Calculated properties

Au2InSn2Sb [P-4m2] by r2SCAN meta-GGA => mean atomic volume 25.3 Å³ per atom
Li₄Se₃S [No. 156] by BLYP => mean atomic volume 20.3 Å³ per atom
BeZn2S3 [P3m1] by HSE06 hybrid DFT => mean atomic volume 17.9 Å³ per atom
Ta₃W₂V [No. 123] by HSE06 hybrid DFT => mean atomic volume 16.5 Å³ per atom
Si₃GeSn₂ [No. 119], biaxially strained by +3% in the (001) plane by GFN1-xTB (tight binding) => mean atomic volume 26.3 Å³ per atom
Fe2Ta2Te5Se [Pm] by HSE06+D3(BJ) => mean atomic volume 24.1 Å³ per atom
BaPbHf₂O₆ [No. 44] by r2SCAN meta-GGA => mean atomic volume 14.5 Å³ per atom
Cu2Pt3 [P-3m1] by r2SCAN meta-GGA => mean atomic volume 14.9 Å³ per atom
Al₄NP₂As [No. 115] by BEEF-vdW => mean atomic volume 18.3 Å³ per atom
Co₃Cd₂B₂ [No. 65] by r2SCAN meta-GGA => mean atomic volume 11.9 Å³ per atom
BiSbAlS₄Br [No. 8], biaxially strained by -0.8% in the (001) plane by DFT-LDA => mean atomic volume 22.1 Å³ per atom
HfTa2 [P6/mmm] by r2SCAN meta-GGA => mean atomic volume 19.7 Å³ per atom
CuInAl₃GaO₈ [No. 160], biaxially strained by -1.5% in the (0001) plane by PET-MAD-S 1.6 (machine-learned potential) => mean atomic volume 9.9 Å³ per atom
Sn7C [Pmm2], +1.5% uniaxial strain along [001] by DFT-LDA => mean atomic volume 27.8 Å³ per atom
Mg₄ZnCd₃In₄ [No. 215] by GGA-PBEsol => mean atomic volume 23.7 Å³ per atom
Mg₂TiO₄ [No. 164] by r2SCAN meta-GGA => mean atomic volume 11.3 Å³ per atom